At the r2SCAN level, orthorhombic Ba₂IrPtIn₄ intermetallic [Amm2, orthorhombic] (uniaxial strain ∥ [010]: +2%) shows a density of states within about 0.2 eV of the Fermi level of 0.378 states/eV per atom, an energy relative to the unstrained cell of 2.095 meV/atom and a uniaxial stress, positive in tension of 1.249 GPa.

According to r2SCAN, rhombohedral yttrium rhodium hydride YRhH₆ [R3̄m, rhombohedral] (uniaxial strain ∥ [0001]: -1%) has an energy relative to the unstrained cell of 0.365 meV/atom and a uniaxial stress, positive in tension of -1.167 GPa.